Calculations on the (10-10) face of rhombohedral La4AuAg2Ga (R-3m) (slab thickness = 7.6 Å) with SG4 (remark: doubtful: it includes the strain energy of another functional's geometry) yield a surface energy of 1.02 J/m2. Calculations on tetragonal V3B2 (P4/mbm) with r2SCAN yield a density of states within about 0.2 eV of the Fermi level of 0.331 states/eV per atom. With HSE06, we obtain for Cs2SrSn2S4 (C2/m) a theoretical band gap of 1.39 eV. With MS1, we obtain for the (001) surface of La2AsSe (I41/amd) (9.1 Å film) a density of states within about 0.2 eV of the Fermi level of 0.413 states/eV per atom.